Simulation summary

r2SCAN+rVV10 run on C2H6 adsorbed on Si(100)-(2×1), with one NH2 and one H on each dimer, and every NH2 on the same side of the row, coverage 0.85 per nm², intact (remark: not checked against measurements) finished: adsorption energy (negative if bound) = -0.22 eV
rev-vdW-DF2 run on HI coadsorbed with acac on Mo(110) (acac preadsorbed at 2.3 nm⁻²), 1.75 nm² cell, acac: acetylacetonate (remark: this method missed its lab check on clean surfaces; the layer has a lower arrangement that the search missed) finished: adsorption energy (negative if bound) = -0.48 eV
RPBE-D3//r2SCAN+rVV10 run on MoO2Cl2 adsorbed on GaN(10-10), with one NH2 on each top Ga and one H on each top N, coverage 1.01 per nm², intact (remark: not checked against measurements) finished: adsorption energy (negative if bound) = -1.57 eV
r2SCAN+rVV10 run on CF2 on GaAs(100)-(2×2) whose top layer is As dimers, each capped by one H, undissociated, 0.78 molecules/nm² (remark: not checked against measurements; at best metastable, as a reacted form is lower in r2SCAN+rVV10; a bond of the surface opens) finished: adsorption energy (negative if bound) = -1.40 eV
r2SCAN+rVV10//rev-vdW-DF2 run on SiH3Cl adsorbed on Si-terminated tetragonal WSi2(112) precovered with 8.0 Cl per nm², 1.24 nm² cell (remark: the same calculation in rev-vdW-DF2 missed its lab check on clean surfaces; the surface itself rearranges; the layer has a lower arrangement that the search missed; may include a further rebuilding of the surface) finished: adsorption energy (negative if bound) = -0.44 eV, change in adsorption energy from the clean surface (positive if weaker) = -0.09 eV
rev-vdW-DF2 run on Co(EtCp)2 adsorbed on Si-terminated CoSi2(111) precovered with 8.1 H per nm², surface cell area 1.49 nm² (remark: this method missed its lab check on clean surfaces; the layer has a lower arrangement that the search missed) finished: adsorption energy (negative if bound) = -1.47 eV
RPBE-D3//r2SCAN+rVV10 run on Ta(NMe2)5 adsorbed on bare monoclinic HfO2(001), coverage 0.95 per nm², intact (remark: not checked against measurements; partly dissociated, with a bond stretched by over 18%; the clean slab may have lower forms; at best metastable, as a reacted form is lower in r2SCAN+rVV10) finished: adsorption energy (negative if bound) = -2.03 eV
RPBE//rev-vdW-DF2 run on Ni(Me-amd)2 adsorbed on Al/Ni-terminated NiAl(110) precovered with 1.8 CH3CH(CH2)CH3 per nm², 1.64 nm² cell, Me-amd: N,N'-dimethylacetamidinate (remark: the same calculation in rev-vdW-DF2 missed its lab check on clean surfaces) finished: adsorption energy (negative if bound) = -0.86 eV, change in adsorption energy from the clean surface (positive if weaker) = 0.12 eV
optB88-vdW//rev-vdW-DF2 run on SiCl4 adsorbed on an IrSi(011) slab (axes b < a < c), Si-terminated and precovered with 5.1 F per nm², surface cell area 1.57 nm² (remark: the same calculation in rev-vdW-DF2 missed its lab check on clean surfaces) finished: adsorption energy (negative if bound) = -0.63 eV, change in adsorption energy from the clean surface (positive if weaker) = -0.08 eV
RPBE-D3//r2SCAN+rVV10 run on RuO4 on Si0.5Ge0.5(100) where every dimer has OH on its Si atom and H on its Ge atom, these alternating sides along the row, undissociated, 0.82 molecules/nm² (remark: not checked against measurements; one random arrangement of the alloy; at best metastable, as a reacted form is lower in r2SCAN+rVV10; a bond of the surface opens) finished: adsorption energy (negative if bound) = -1.75 eV
r2SCAN+rVV10 run on WCl5 adsorbed on fluorinated β-Ga2O3(010), with 2.9 terminal F and 8.7 bridging F per nm², coverage 0.73 per nm², intact (remark: not checked against measurements; the surface is metastable, as it has a lower form; at best metastable, as a reacted form is lower in r2SCAN+rVV10; a bond of the surface opens) finished: adsorption energy (negative if bound) = -2.30 eV
RPBE-D3//r2SCAN+rVV10 run on SiMe3(NHSiMe3) adsorbed on hydroxylated bixbyite In2O3(111), with 3.4 bridging OH per nm², undissociated, 0.56 molecules/nm² (remark: not checked against measurements) finished: adsorption energy (negative if bound) = -0.97 eV
rev-vdW-DF2 run on RhCl3 adsorbed on Rh(111) precovered with 6.0 Cl per nm², 1.01 nm² cell (remark: this method missed its lab check on clean surfaces; an adsorbed state may be short-lived) finished: adsorption energy (negative if bound) = -2.90 eV
r2SCAN+rVV10 run on hexafluoroacetylacetone (enol) adsorbed on hydroxylated rutile SnO2(110), with 4.7 terminal OH and 4.7 bridging OH per nm², coverage 0.78 per nm², intact (remark: not checked against measurements; depends on the slab's thickness) finished: adsorption energy (negative if bound) = -0.86 eV
RPBE//rev-vdW-DF2 run on H2 adsorbate on the Al3Sc(111) slab with mixed Al–Sc termination and a pre-existing adlayer of 4.3 N(CH3)2 units per nm², surface cell area 1.16 nm² (remark: the same calculation in rev-vdW-DF2 missed its lab check on clean surfaces) finished: adsorption energy (negative if bound) = -0.08 eV
r2SCAN+rVV10 run on adsorbed BCl3 on rutile GeO2(110) after fluorination to 5.6 terminal plus 5.6 bridging F per nm², undissociated, 0.93 molecules/nm² (remark: not checked against measurements; depends on the slab's thickness; at best metastable, as a reacted form is lower in r2SCAN+rVV10) finished: adsorption energy (negative if bound) = -0.37 eV
RPBE//rev-vdW-DF2 run on SiH2Cl2 adsorbed on Si-terminated PtSi(011) (axes b < a < c) precovered with 3.8 CH2CHCH2 per nm², surface cell area 1.58 nm² (remark: the same calculation in rev-vdW-DF2 missed its lab check on clean surfaces) finished: adsorption energy (negative if bound) = 0.29 eV, change in adsorption energy from the clean surface (positive if weaker) = 0.07 eV
r2SCAN+rVV10//rev-vdW-DF2 run on MoCl5/CH3-covered tetragonal MoSi2(112) (Si-terminated, 6.5 CH3/nm²), surface cell area 1.24 nm² (remark: the same calculation in rev-vdW-DF2 missed its lab check on clean surfaces; the surface itself rearranges; includes a transfer of charge that depends on the cell, and is probably overstated; it may split as it lands; the layer has a lower arrangement that the search missed; may include a further rebuilding of the surface) finished: adsorption energy (negative if bound) = -1.69 eV
RPBE//rev-vdW-DF2 run on SiHCl3 adsorbed on Si-terminated C54-TiSi2(111) precovered with 8.8 Br per nm², 1.36 nm² cell (remark: the same calculation in rev-vdW-DF2 missed its lab check on clean surfaces; the surface itself rearranges; the layer has a lower arrangement that the search missed; the search may have missed a lower arrangement of the layer; may include a further rebuilding of the surface; the layer is metastable) finished: adsorption energy (negative if bound) = 0.19 eV
rev-vdW-DF2 run on MoOCl4/Si-terminated Mo3Si(110) with an Mo precoverage of 17.7 nm⁻², surface cell area 1.35 nm² (remark: this method missed its lab check on clean surfaces; an adsorbed state may be short-lived; it may split as it lands) finished: adsorption energy (negative if bound) = -7.89 eV, change in adsorption energy from the clean surface (positive if weaker) = -4.41 eV
RPBE//rev-vdW-DF2 run on adsorbed atomic Cl on the Al-terminated (001) surface of θ-phase CuAl2 with a preadsorbed Cu coverage of 5.5 nm⁻², surface cell area 1.46 nm² (remark: the same calculation in rev-vdW-DF2 missed its lab check on clean surfaces; the layer has a lower arrangement that the search missed) finished: adsorption energy (negative if bound) = -3.63 eV, change in adsorption energy from the clean surface (positive if weaker) = -0.05 eV
rev-vdW-DF2//r2SCAN+rVV10 run on BCl3 on unpassivated GaP(110), undissociated, 0.80 molecules/nm² (remark: the same calculation in r2SCAN+rVV10 missed its lab check) finished: adsorption energy (negative if bound) = -1.31 eV
vdW-DF2 run on Ta(NMe2)5 adsorbed on bare Cu(100), undissociated, 0.99 molecules/nm² (remark: the same calculation in r2SCAN+rVV10 missed its lab check) finished: adsorption energy (negative if bound) = -0.90 eV
RPBE-D3//r2SCAN+rVV10 run on aniline adsorbed on bare zinc-blende ZnS(110), undissociated, 0.82 molecules/nm² (remark: the same calculation in r2SCAN+rVV10 missed its lab check) finished: adsorption energy (negative if bound) = -1.21 eV
RPBE//rev-vdW-DF2 run on CH3CHCH2 on the Si/Ti-terminated (0001) surface of Ti5Si3 (remark: the same calculation in rev-vdW-DF2 missed its lab check; the program warned about an electronic state) finished: adsorption energy (negative if bound) = -0.86 eV, formation energy (against CH4(g) and H2(g)) = 2.17 eV
optB88-vdW//rev-vdW-DF2 run on Ir(CH2CHCH2)(CO)3 adsorbed on Ir(111) precovered with 5.6 NH per nm², 1.61 nm² cell (remark: the same calculation in rev-vdW-DF2 missed its lab check on clean surfaces; a bond is so stretched that an adsorbate may be little more than its pieces; a ligand is bound by another atom than usual; the layer rearranges into a higher form than its reference, and a lower one may exist; an adsorbed state may be short-lived; the layer has a lower arrangement that the search missed; the search may have missed a lower arrangement of the layer) finished: adsorption energy (negative if bound) = -2.73 eV
RPBE//rev-vdW-DF2 run on CH3CH2OH/Ru(0001) precovered with p-cymene at a density of 0.6 nm⁻², 1.59 nm² cell, cymene: p-cymene (remark: the same calculation in rev-vdW-DF2 missed its lab check on clean surfaces) finished: adsorption energy (negative if bound) = 0.08 eV
ωB97M-V//r2SCAN+rVV10 run on atomic N adsorbed on amorphous Si3N4 with 4.3 F and 4.3 NH per nm², coverage 0.86 per nm² (remark: not checked against measurements; one small patch, and a learned potential made the glass; the surface is metastable, as it has a lower form; a bond of the surface opens) finished: adsorption energy (negative if bound) = -2.70 eV, adsorption energy (against half a free N2 molecule) = 2.31 eV
HSE06-D3//r2SCAN+rVV10 run on BCl3/hydroxylated m-ZrO2(001), bridging OH density 7.5 nm⁻², undissociated, 0.93 molecules/nm² (remark: not checked against measurements) finished: adsorption energy (negative if bound) = -2.16 eV
HSE06-D3//r2SCAN+rVV10 run on GeH4 on clean hexagonal La2O3(0001), undissociated, 0.83 molecules/nm² (remark: not checked against measurements) finished: adsorption energy (negative if bound) = -0.43 eV
RPBE//rev-vdW-DF2 run on H2O adsorbed on the O-precovered (13.2 nm⁻²), Al/Co-terminated CoAl(110) surface, surface cell area 0.91 nm² (remark: the same calculation in rev-vdW-DF2 missed its lab check on clean surfaces; the surface itself rearranges; the layer rearranges into a higher form than its reference, and a lower one may exist; may include a further rebuilding of the surface) finished: adsorption energy (negative if bound) = -0.63 eV, change in adsorption energy from the clean surface (positive if weaker) = -0.51 eV
rev-vdW-DF2 run on CoCl2 adsorbed on Co/Si-terminated CoSi(100) precovered with 15.4 H per nm², 1.17 nm² cell (remark: this method missed its lab check on clean surfaces) finished: adsorption energy (negative if bound) = -2.91 eV, change in adsorption energy from the clean surface (positive if weaker) = 1.06 eV